[scalar-relativistic r²SCAN] single gas-phase pair of neutral Si and Ni atoms, lowest-energy spin-unrestricted solution found: number of excess majority-spin electrons at a distance of 0.5 Å = 2, number of excess majority-spin electrons at a distance of 0.6 Å = 2, number of excess majority-spin electrons at a distance of 0.7 Å = 2, number of excess majority-spin electrons at a distance of 0.8 Å = 2, number of excess majority-spin electrons at a distance of 0.9 Å = 2, number of excess majority-spin electrons at a distance of 1 Å = 2